[r²SCAN+SOC] GaAlSbAs in #160, valence-band holes (remark: The undoped crystal's own electrons and holes change the coefficient by 10 μV/K or more up to 10¹⁹ per cm³ at 300 K, up to 10¹⁹ at 600 K and up to 10²⁰ at 900 K, and the second set's often at heavier doping and lower temperature too. Those values, of which some even have their sign reversed, hang on the gap, and on giving electrons and holes the same relaxation time. r2SCAN usually makes a gap too narrow. HSE06 gives these bands a gap of 0.04 eV): Seebeck coefficient at 900 K (doping 1e+18 per cm³) = -34 μV/K, Seebeck coefficient at 900 K (doping 1e+19 per cm³) = -2 μV/K, Seebeck coefficient at 900 K (doping 1e+20 per cm³) = 145 μV/K, Seebeck coefficient at 900 K (doping 1e+21 per cm³) = 81 μV/K